First-principles data

* cubic BaCaScTaO6 in F-43m: DFT-PBEsol (remark: doubtful: the cell and its end members may not have kept one structure) mixing enthalpy with respect to Fm-3m Ba2ScTaO6 and Fm-3m Ca2ScTaO6 9.228 meV atom⁻¹